## Ba2SiF8 (C2/m)
SCAN+rVV10 results
computed smallest direct gap: 7.058 eV